We ran r2SCAN+U on cubic CrMg6O8 in #225 and found that its crystallographic density Dx is 3.68 g/cm³.
We ran r²SCAN on Sc2SnAs in Cmcm and found that its As 4s electron count per atom (filled states) is 1.6, its As 4s-band center vs. EF (occupied states) is -10.82 eV, its As 4p electron count per atom (filled states) is 4.1 and its As 4p-band center vs. EF (occupied states) is -2.74 eV.
We ran r²SCAN on Eu5Pd2 in C2/c and found that its E_form is -0.5 eV atom⁻¹.
When SrLaPt2Zn2 in P-3m1 is calculated with r²SCAN, the avg. Bader charge (Sr) is 1.40 e, the avg. Bader charge (La) is 1.60 e, the avg. Bader charge (Pt) is -1.51 e and the avg. Bader charge (Zn) is 0.00 e.